DFT results

orthorhombic CoIr$_{2}$Cu$_{3}$Al$_{3}$ (No. 42) was studied in MS1 (remark: doubtful: it includes the strain energy of another functional's geometry), where its energy relative to the composition-weighted average of CoCuAl and IrCuAl in their I4mm forms equals -7.303 meV per atom.
Within MS1, orthorhombic Co$_{2}$IrCu$_{3}$Al$_{3}$ (No. 42) (remark: doubtful: it includes the strain energy of another functional's geometry) is found to have an energy relative to the composition-weighted average of CoCuAl and IrCuAl in their I4mm forms of -6.693 meV per atom.